the reaction SiH3CH3* → CH3* + SiH3* on Si-terminated tetragonal MoSi2(112) precovered with 4.0 N(CH3)2 per nm², 1.24 nm² cell by RPBE//rev-vdW-DF2 (remark: not checked against measurements; an adsorbed state may be short-lived) => energy change of the surface reaction, each species adsorbed on its own 0.59 eV
AlCTa2 [P63/mmc], F in an interstitial position (F_i), most stable site, F next to 3 Al and 2 Ta, F taken from F2 gas by RPBE on rescaled r²SCAN geometries (remark: not checked against measurements) => E_sol (no ZPE) -1.74 eV, heat of solution with the ZPE correction calculated in r2SCAN -1.73 eV
Ga vacancy near the interface of SiO2 on polar Al0.25Ga0.75N, 3.2 Å into the Al0.25Ga0.75N from interface 1, the metal face, (0001), of Al0.25Ga0.75N against SiO2, at a site bonded to 4 N, Fermi level at the VBM of Al0.25Ga0.75N, against α-Ga by HSE (remark: one site in one model; a broken-symmetry spin state; a hybrid's energy for a metal is a doubtful reference; not checked against measurements) => ΔHf (q = +1) 6.75 eV
SiO2 on Si(001) (model 3), regular Si-Si bond with added O (charge 0; 1.5 Å into the Si from the interface; nearest its centre are O at 0.4 Å, Si at 1.5 Å and Si at 1.5 Å) in a stack by PBEsol on HSE06 geometries (remark: atoms' shifts narrowly missed their lab check; one small model of the interface) => change in Si 2p binding energy on introducing the defect (initial-state model, single atom, higher in value of 2 kinds of site 3.7 Å from the defect centre) 0.17 eV, change in initial-state Si 2p binding energy caused by the defect at one atom 3.8 Å from its centre 0.11 eV, change in initial-state Si 2p binding energy caused by the defect at one atom 3.9 Å from its centre 0.11 eV, change in initial-state Si 2p binding energy caused by the defect at one atom 4.0 Å from its centre 0.06 eV, change in initial-state Si 2p binding energy caused by the defect at one atom 4.1 Å from its centre 0.13 eV, change in initial-state O 1s binding energy caused by the defect at one atom 4.5 Å from its centre 0.00 eV
Hf(NH)Br4* → HfBr4* + NH* on Hf/N-terminated HfN(100) by harmonic transition-state theory on r²SCAN+rVV10//rev-vdW-DF2 (remark: the same calculation in rev-vdW-DF2 missed its lab check on barriers; the saddle has no imaginary mode on a rigid slab; the barrier may be too low, as DFT didn't follow the whole path) => base-10 logarithm of the forward reaction rate constant in s⁻¹ at 200 °C -10.0, base-10 logarithm of the forward reaction rate constant in s⁻¹ at 300 °C -6.1, base-10 logarithm of the forward reaction rate constant in s⁻¹ at 400 °C -3.4, log10 of the site-normalized backward rate constant in s⁻¹ at unit coverages, 300 °C 2.1
amorphous Ga-Zn-O with Ga:Zn = 5:1, H atom (of a hydroxyl; nearest O at 1.019 and 1.48 Å; its O has Ga at 1.94 Å (which has 3 O), Ga at 2.03 Å (6 O), Zn at 2.10 Å (5 O)) at interstitial H (charge -1; as a hydroxyl; nearest metals Zn at 2.5 Å, Ga at 2.5 Å, Ga at 2.6 Å, Ga at 2.6 Å and Ga at 2.8 Å) by r²SCAN (remark: such values missed their lab check, which had only other elements; a learned potential made the glass; metals trap two of the electrons) => ²H quadrupole coupling C_Q (eQV_zz/h) 0.149 MHz, electric field gradient asymmetry parameter 0.05
clean Ta(110), Br atom (bonded to 4 Ta of the surface) of reacted HBr (split into Br (on Ta) and H (on Ta)), coverage 0.81 per nm² by PBEsol ΔSCF on r²SCAN+rVV10 geometries (remark: other products may be lower) => Br 3d5/2 core-level binding energy relative to EF (calibrated against one experimental peak) 70.13 eV
2H-MoTe2:Ru (P63/mmc, [Ru] = 5.4×10²⁰ cm⁻³, 4.17% of Mo sites), bulk layered crystal, periodic array of neutral dopants, at the undoped r2SCAN+rVV10 lattice, site symmetry mm2, no spin-orbit coupling by LAK on r²SCAN+rVV10 geometries (remark: not checked against measurements; another form is close in energy, and other methods may prefer it; one dopant per cell can't show mixed charge states) => number of delocalized host-band carriers per dopant atom 0.00
gaseous AcOnBu, name: butyl acetate by binary-encounter-Bethe (BEB) theory on G0W0 levels//ωB97X-D3(BJ) (remark: not checked against measurements) => total ionisation cross section σ_ion for 12 eV electrons 0.158 Å², total ionisation cross section σ_ion for 15 eV electrons 1.59 Å², total ionisation cross section σ_ion for 20 eV electrons 5.57 Å², total ionisation cross section σ_ion for 30 eV electrons 11.9 Å², total ionisation cross section σ_ion for 50 eV electrons 17.6 Å², total ionisation cross section σ_ion for 70 eV electrons 19.0 Å²
an N vacancy with added H near the interface of Al2SiO5 on GaN(0001), 1.5 Å into the GaN from interface 1, the Ga face, (0001), of GaN against Al2SiO5 by r²SCAN (remark: one site in one model; the defect moves or rebonds away from this site; includes a wider rearrangement of the stack; the passivant doesn't stay bonded at the defect; its depth differs with its charge; not checked against measurements) => ΔE_rxn for passivation at EF = (EC + EV)/2 of GaN (molecular H2 reservoir, negative = exothermic) 0.65 eV
reaction AlH3(N(CH3)3)* → AlH3* + N(CH3)3* on Al-terminated γ-TiAl(110) precovered with 8.8 CH3 per nm², 1.37 nm² cell by harmonic transition-state theory on optB88-vdW//rev-vdW-DF2 (remark: the same calculation in rev-vdW-DF2 missed its lab check on clean surfaces' barriers; the surface itself rearranges; counts from the reactant's rearranged layer; the search may have missed a lower arrangement of the layer; may include a further rebuilding of the surface; the layer is metastable; only an estimate, as no saddle converged; may be too fast, as any rise to the separated fragments isn't counted) => log10 of the probability of reaction per impinging gas molecule at 300 °C, provided the layer does not block it 0.0
zinc-blende GaAs [F-43m], Si on Ga's site next to interstitial H, charge +1, spin 1/2, about C3v symmetry, nucleus: As with 4 Ga at 2.44 to 2.45 Å, 8.5 Å from the atom with the most spin, mean of 3 alike by DD-PBE0 on HSE06 geometries (remark: this charge is never the stable one) => ⁷⁵As nuclear quadrupole coupling constant 7.03 MHz, integrated spin magnetization in the atom's Voronoi volume 0.008 electrons
sinoite (disilicon dinitride oxide), vacancy-assisted diffusion of substitutional C on N sites, path: the lowest for long-range travel along one line, charge 0 by r²SCAN (remark: not checked against measurements) => migration barrier Em 5.26 eV
fluorinated α-phase Al2O3(0001) with 10.2 F per square nanometre, reaction Al(acnac)3* → Al vacancy + Al(acnac)3(g) (acnac = 4-iminopent-2-en-2-olate) at a top Al atom (originally bonded to 3 F and 3 O), in a rebuilt form of the surface, 1.37 nm² cell by RPBE//r²SCAN+rVV10 (remark: not checked against measurements; a state may be metastable; crowded by its periodic images; the surface has many rebuilt forms, and lower ones may exist) => etch product desorption energy 1.68 eV
amorphous In-Ga oxide (In:Ga = 1:2), O atom (bonded to 1 In and 2 Ga at 1.85 to 2.27 Å), defect-free, quenched sample 6 by r²SCAN with semicore states (remark: such values missed their lab check; a learned potential made the glass) => ¹⁷O quadrupolar coupling constant C_Q 5.15 MHz
GaSb:Be (F-43m, N_Be = 2.7×10²⁰ cm⁻³, 1.56% of Ga sites), periodic array of neutral dopants, at the undoped r2SCAN+rVV10 lattice, no spin-orbit coupling by LAK on r²SCAN geometries (remark: not checked against measurements) => VBM energy of the doped crystal relative to the pristine VBM, after alignment at the host cores 0.027 eV, VBM spectral weight 99 %, VBM weight on Be 0.3 %, conduction-band shift ΔEc relative to the undoped crystal, aligned at the host cores 0.033 eV, CBM spectral weight 98 %, Be character of the CBM 0.2 %
perovskite (CaTiO3)_8 cell with Sc occupying 1 and Ta occupying 1 of the Ti positions, lowest arrangement found, stress-free, space group P1, pseudocubic axes a ≤ b ≤ c by GGA-PBEsol (remark: the same calculation in r2SCAN+rVV10 missed its lab check; functionals disagree on how polar it is; the cell is polar, so this may be a frozen ferroelectric's response) => soft-mode frequency along the a axis 81 cm-1, b-axis soft-mode frequency 82 cm-1, soft-mode frequency along the c axis 81 cm-1, soft-mode fraction of the ionic dielectric tensor component ε_ion,aa 0.21, soft-mode fraction of the ionic dielectric constant along b 0.11, ratio of the soft-mode dielectric strength to the ionic permittivity along c 0.26
HfSiO4 [I41/amd], Bi on Hf's site, net spin 1 μB at charge 0 and 0 μB at charge -1 by HISS (remark: such barriers missed their lab check, and real ones can be far lower) => classical hole trapping barrier from configuration-coordinate potential energy curves, defect charge -1 before capture 0.73 eV, Eb (Marcus), hole capture, q = -1 0.52 eV
amorphous In-Zn-O with In:Zn = 1:2, Zn atom (bonded to 4 O at 1.93 to 2.09 Å) (the higher in coupling of 2 such), defect-free, quenched sample 4 by r²SCAN with semicore states (remark: such values missed their lab check; a learned potential made the glass) => electric quadrupole interaction constant C_Q(⁶⁷Zn) 25.3 MHz
polar orthorhombic Hf0.5Zr0.5O2 (space group 29) with cation-site Ba at 6.25% and compensating O vacancies on 3.12% of the O sublattice, clamped to the polar phase's (111) plane at +2% biaxial strain, in its own lowest orientation, one quasi-random Hf15Zr15Ba2O62 cell by HSE06 on r²SCAN+rVV10 geometries (remark: not checked against measurements; the polar phase is strongly distorted; the best-oriented polar phase is strongly distorted) => shift of the highest occupied level from its position in the polar Pca2_1 film, using anion alignment 0.00 eV, E_CBM − E_CBM(polar Pca21 film), aligned at the anions 0.00 eV
bare Mo(110), C atom (bonded to 2 C and Co, and to Mo of the surface) of intact adsorbed dicobalt hexacarbonyl tert-butylacetylene, coverage 0.65 per nm² by PBEsol ΔSCF on r²SCAN+rVV10 geometries (remark: its lab check passed, but had no case like this; partly dissociated, with a bond stretched by over 18%) => C 1s core-level binding energy relative to EF (calibrated against one experimental peak) 283.65 eV
amorphous In-Ga-Zn oxide (In:Ga:Zn = 4:1:1), In atom (bonded to 6 O; 3.65 Å from the defect) at an O vacancy (charge +2; the missing O was bonded to 3 In; nearest metals In at 2.3 Å, In at 2.4 Å, In at 2.8 Å, In at 3.6 Å and In at 3.6 Å) by r²SCAN (remark: such values missed their lab check, which had only other elements; a learned potential made the glass; includes a lasting rearrangement of the glass) => ¹¹⁵In NQCC (C_Q) 133 MHz, electric field gradient asymmetry parameter 0.63
GaN(0001) surface with Cl at three-quarter coverage with respect to the top Ga layer, one impact of a neutral 15 eV Ar atom, incident along the normal, on a line that passes 1.42 Å from Cl 1.8 Å above the top and 0.16 Å from Ga 0.1 Å below the top, slab at 0 K by PBEsol on r²SCAN geometries (remark: not checked against measurements; one trajectory, not a mean; too near zero to tell its sign) => reaction energy for initial slab + free projectile → relaxed slab + outgoing species at rest 0.01 eV
CoAl (cobalt aluminide) [Pm-3m], (211) surface plane, 16.1 Å slab, relaxed in the 1×1 cell, cut between atomic planes 1.15 Å apart, with Co and Al outermost on both sides, for the Co atom 2.31 Å below the outermost atom by r²SCAN => z − z_bulk (z along the outward surface normal) -0.01 Å, in-plane shift Δr∥ from the bulk lattice site 0.02 Å, q_Bader -1.91 e, nearest Co–Al separation 2.424 Å